Calculated properties

A Ta atom (in C8H19N2Ta; bonded to 2 N, and to 2 O of the surface) of the adsorbed product of the step O-H* + O-Ta(NtBu)(NEt2)2* → (O)2Ta(NtBu)(NEt2)* + HNEt2 (earlier: Ta(NtBu)(NEt2)3 binds at O-H and loses NEt2 as HNEt2) on Ta<sub>2</sub>O<sub>5</sub> (amorphous, 4.7 surface OH per nm²) (adsorbate coverage of 0.79 per nm²) was studied in PBEsol ΔSCF on r2SCAN+rVV10 geometries (remark: its lab check passed, but had no case like this; one small patch, and a learned potential made the glass; the surface is metastable, as it has a lower form; the product may have lower forms; less sure for a transition metal in a compound), where its Ta 4f7/2 binding energy shift relative to the substrate peak equals -1.92 eV.